DFT results

Within PBEsol on r2SCAN geometries, Hf substituted at the Ta position in non-crystalline Ta₅₀Si₂₀N₃₀ (averaged over the different sites) (remark: not checked against measurements; a learned potential made the glass) is found to have an E_sub with μ_Hf and μ_Ta set to the bulk elements of -0.71 eV.
P on Si's site near Si on Ni's site in Ni2Si (space group Pnma) (replacing one 4c Ni atom whose nearest neighbor is Si at 2.32 Å) was studied in LAK + defect scattering theory (remark: not checked against measurements), where its isotropic average of the dilute-limit defect resistivity per at.% equals 29.3 μΩ cm per at.%.
the gas-phase reaction Ru(NH₂)F₄ + NH₃ → Ru(NH₂)₂F₃ + HF was studied in ωB97M-V//ωB97X-D3(BJ) (remark: this method missed its lab check on activation energies), where its ΔH‡(298 K) relative to separated reactants on the doublet surface equals -40.3 kJ mol⁻¹.
Within PBEsol on HSE06 geometries, Pb on Al's site in alpha-Al2O3 (space group R-3c) (charge 0, spin 1/2, about C3 symmetry, nucleus: Al with 6 O at 1.81 to 1.99 Å, 3.17 Å from the atom with the most spin, mean of 3 alike) (remark: the isotropic part lacks core polarization) is found to have an isotropic hyperfine parameter a for ²⁷Al of -4.14 MHz and a b(²⁷Al) = (A∥ − A_iso)/2 of 0.39 MHz.
Within r2SCAN on HSE06 geometries, F on the O site next to an O vacancy defect in cubic Y₂O₃ (charge 0, spin 1/2, about C1 symmetry, nucleus: O with 4 Y at 2.21 to 2.29 Å, 4.4 Å from the atom with the most spin) (remark: in a test radical the isotropic part was over 25% off the all-electron value) is found to have a ¹⁷O hyperfine coupling (Axx + Ayy + Azz)/3 of -11.6 MHz and an axial component of the ¹⁷O hyperfine tensor, (A∥ − A_iso)/2 of -3.11 MHz.
The band of the symmetric Hf-N stretch of NH2 bonded to Hf (one mode per cell) at the reacting site after the step N-Hf(NH2)(NEtMe)2* + NH3 → N-Hf(NH2)2(NEtMe)* + HNEtMe (earlier: Hf(NEtMe)4 binds at N-H and loses NEtMe as HNEtMe, then NH3 replaces the grafted group's NEtMe with NH2, releasing HNEtMe) on β-phase Si₃N₄ (0001) surface with areal densities of 6.0 NH₂/nm² and 6.0 NH/nm² (A_cell = 1.5 nm²) was studied in rev-vdW-DF2 (remark: not checked against measurements; the product may have lower forms; less sure, as it couples to atoms that were held), where its out-of-plane IR intensity per cell equals 11 km/mol.
Ru(dmpd)2 adsorbed on Ru(10-15) precovered with 5.9 O per nm² (1.69 nm² cell, dmpd: 2,4-dimethylpentadienyl) was studied in optB88-vdW//rev-vdW-DF2 (remark: the same calculation in rev-vdW-DF2 missed its lab check on clean surfaces; the layer rearranges into a higher form than its reference, and a lower one may exist; the search may have missed a lower arrangement of the layer), where its E_ads (negative if bound) equals -2.72 eV.
Within ωB97X-D3(BJ), the gas-phase ligand exchange Co(acac)2 + SiH2I2 → Co(acac)I + SiH2IOC(CH3)(CHC(CH3)(O)) (acac: acetylacetonate) is found to have an entropy of reaction at 298 K and 1 bar of 18.7 J/(mol K) and a ZPE contribution to the enthalpy of reaction of 3.8 kJ mol⁻¹.